crystal & case & method & remark & log10 k for the surface reaction of the adsorbed reactant (k in s⁻¹, 100 °C) & log10 k for the surface reaction of the adsorbed reactant (k in s⁻¹, 200 °C) & log10 k for the surface reaction of the adsorbed reactant (k in s⁻¹, 300 °C) & log10 k for the surface reaction of the adsorbed reactant (k in s⁻¹, 400 °C) \\
\hline
α-cristobalite SiO2(101) with 4.9 single silanols per nm² & reaction O-Sn(OMe)3* + H2O → O-Sn(OH)(OMe)2* + MeOH (co-reactant's ligand exchange; following O-H* + Sn(OMe)4 → O-Sn(OMe)3* + MeOH; the grafted Sn is bonded to one O and one OH of the surface), 1.63 nm² cell & transition-state theory on r2SCAN+rVV10 & this method missed its lab check on barriers; the products lie above the transition state & 9.3 & 10.1 & 10.6 & 11.0 \\